Computed values

Crystal; Symmetry; Functional; Result; expt.
Ra2LuAg5S6; C2/m; r2SCAN; S 3p-band center vs. VBM (occupied states) -2.66 eV; -
La2Cu3Si3; Amm2; r2SCAN; "elastic tensor component C44 67.8 GPa; elastic tensor component C55 68.6 GPa; elastic tensor component C66 59.0 GPa"; -
Hf5Co2Pt; I4/mcm; r2SCAN; ρλ along the worst axis 24.9 ×10⁻¹⁶ Ω m²; -
Zr5Co4Ni; P4/mmm; r2SCAN; "ħω_p 3.86 eV; square root of the mean-square Fermi velocity 3.62 ×10⁵ m/s; product of resistivity and mean free path 13.3 ×10⁻¹⁶ Ω m²; lowest Drude plasma frequency 2.19 eV; largest intraband plasma frequency 4.46 eV; ρλ along the most favorable axis 9.87 ×10⁻¹⁶ Ω m²"; -
Fr2HgF6; Fm-3m; r2SCAN; total magnetic moment per atom 0.00 μ_B/atom; -
Pb3VBr8; R-3m; r2SCAN+U+rVV10; "in-plane (ab) hole effective mass 2.2 m₀; c-axis hole effective mass 6.1 m₀"; -
Li2MnNpO6; P1; r2SCAN+U; "electric field gradient V_zz at Mn 2.87 ×10²¹ V/m²; η of the EFG at Mn 0.01; Mn quadrupolar coupling constant C_Q (absolute value) 22.9 MHz; Mn NQR frequency ν_NQR (highest line) 6.87 MHz"; -
Sc3Hf3FeAs2; P-62m; r2SCAN; "Hf quadrupolar coupling constant C_Q (absolute value) 683 MHz; Hf NQR frequency ν_NQR (highest line) 146 MHz; electric field gradient V_zz at Fe -1.84 ×10²¹ V/m²; η of the EFG at Fe 0.00; electric field gradient V_zz at As -0.27 ×10²¹ V/m²; η of the EFG at As 0.00"; -
Na2Pb2MgO6; C2/m; r2SCAN shifted to the HSE06 gap; "absorption threshold for vertical transitions at α = 1 μm⁻¹ 3.10 eV; calculated absorption onset relative to the band gap 0.39 eV; absorption threshold for vertical transitions at α = 10 μm⁻¹ 3.60 eV; direct absorption coefficient at 589 nm 0.00 per μm; photovoltaic efficiency limit of a 0.5 μm film from direct optical transitions 3.8 %"; -
Sr3Cr2NbO9; P-3m1; r2SCAN+U; "Nb quadrupolar coupling constant C_Q (absolute value) 8.21 MHz; Nb NQR frequency ν_NQR (highest line) 1.36 MHz"; -
BaPt2Bi2; I4/mmm; r2SCAN+rVV10; ρλ along the worst axis 33.9 ×10⁻¹⁶ Ω m²; -
Ti2CoCu; P4/mmm; r2SCAN; "PDOS(E_F) of titanium 3d orbitals per eV per atom of Ti 0.69; PDOS(E_F) of cobalt 3d orbitals per eV per atom of Co 0.16; PDOS(E_F) of copper 3d orbitals per eV per atom of Cu 0.12"; -
CaTl3; Pm-3m; r2SCAN; "R(450 nm) 82 %; R(550 nm) 85 %; R(633 nm) 88 %; R(650 nm) 89 %"; -
Ca4Zn3; R-3m; r2SCAN; calculated energy gap 0.00 eV; -
Mo4Cr2Al3C3; C2/c; r2SCAN; volume per atom 12.8 Å^3/atom; -
C16H28Cl2Pt; P-1; HSE06; "calculated smallest direct gap 3.96 eV; calculated E_g^SOC 3.78 eV; calculated lowest direct energy gap with spin–orbit effects 3.82 eV"; -
C12H11BrN2O; P-1; r2SCAN+rVV10; effective mass of electrons 5.60 m₀; -
Ba2ScRhO6; Fm-3m; r2SCAN; "unscreened Drude ħω_p 1.72 eV; position of the lowest plasmon resonance 0.82 eV; transparency window width above the plasmon energy 0.29 eV; absorptance averaged over the solar spectrum in the opaque limit 78 %; luminous transmittance of a 10 nm thick film 81 %; average imaginary part of the interband relative permittivity (800–2500 nm) 1.6"; -
La3HfP5; P6_3/mcm; r2SCAN; average imaginary part of the interband relative permittivity (800–2500 nm) 8.2; -
Sr2Au3InAl4; P-4m2; r2SCAN; density of states at the Fermi level 0.42 per eV per atom; -
Ca3Ni2Si4; C2/m; r2SCAN; "color coordinate L* 70; a* 2; CIELAB b* 2; colour coordinate C* (CIELAB) 2"; -
Pd4Si; Cmmm; r2SCAN; "shear modulus G 56.9 GPa; modulus of elasticity in tension 154 GPa; transverse contraction ratio 0.35; density 9.95 g/cm3; bulk modulus of elasticity 175 GPa; universal anisotropy index A^U 0.59"; Pd4Si (amorphous): shear modulus 35.5 GPa (293 K), Young's modulus 87.9 GPa (298 K, pulse-echo), Poisson's ratio 0.416 (293 K), density 10.25 g/cm³, bulk modulus 182 GPa (293 K)
ordered Hf0.5Zr0.5Fe; P4/mmm; r2SCAN; "shear modulus G 70.2 GPa; modulus of elasticity in tension 180 GPa; transverse contraction ratio 0.28; density 10 g/cm3; bulk modulus of elasticity 139 GPa; universal anisotropy index A^U 0.56"; -
Sr2VS4; Pnn2; r2SCAN+rVV10; volume per atom 25.4 Å^3/atom; -